compound; symmetry; functional; remark; result
K₂Zn₃O₄; #15; r2SCAN; -; "root-mean-square displacement of K along one axis at 0 K 0.060 angstrom; root-mean-square displacement of Zn along one axis at 0 K 0.043 angstrom; root-mean-square displacement of O along one axis at 0 K 0.060 angstrom"
Cs₂Ni₃Se₄; #69; r2SCAN+SOC; The undoped crystal's own electrons and holes change the coefficient by 10 μV/K or more up to 10¹⁸ per cm³ at 600 K and up to 10¹⁹ at 900 K, and the second set's often at heavier doping and lower temperature too. Those values, of which some even have their sign reversed, hang on the gap, and on giving electrons and holes the same relaxation time. r2SCAN usually makes a gap too narrow. HSE06 gives these bands a gap of 1.93 eV; "intrinsic carrier concentration ni at T = 600 K 1.6e+17 cm⁻³; intrinsic carrier concentration ni at T = 900 K 4.8e+18 cm⁻³"